Simulation summary

GFN1-xTB (tight binding) predicts that 8H-silicon carbide (-1.6% uniaxial strain along [1-100]) has an electron band mass of 0.53 m_e. In the lab, unstrained SiC (phase not stated) shows an electron mass of 0.6 m_e (mean value).
PW91 gives rhombohedral BiAlO3 (R3c) an electron band mass of 0.42 m_e.
optB86b-vdW predicts that SiGeSeS3 (P1) has an electron band mass of 0.71 m_e.
r2SCAN+rVV10 gives Sr3HfTi2O9 (P4/mmm) (-2.4% uniaxial strain along [001]) an electron band mass of 0.68 m_e.
PBE predicts that zirconium dioxide (C2/m) has an electron band mass of 2.33 m_e.
AM05 predicts that double perovskite ScPb2SbO6 has an electron band mass of 0.29 m_e.
PBEsol gives Sr2ZnTeO6 (C2/m) (+1.5% biaxial strain in the (001) plane) an electron band mass of 0.37 m_e.
PBE predicts that GeSi3O8 (C2/m) (+0.75% biaxial strain in the (010) plane) has an electron band mass of 0.41 m_e.
r²SCAN predicts that wurtzite cadmium selenide (P6_3mc) (at 2 GPa) has an electron band mass of 0.10 m_e. In experiments on CdSe (P63mc) at ambient pressure, the electron mass is 0.13 m_e (at Γ).
PBEsol gives K2PtC2 (P-3m1) an electron band mass of 0.26 m_e.
PBEsol+D3(BJ) predicts that Al2AsSb (R3m) has an electron band mass of 0.11 m_e.
PBEsol gives CaMg3H8 (Immm) (at 3 GPa) an electron band mass of 0.56 m_e.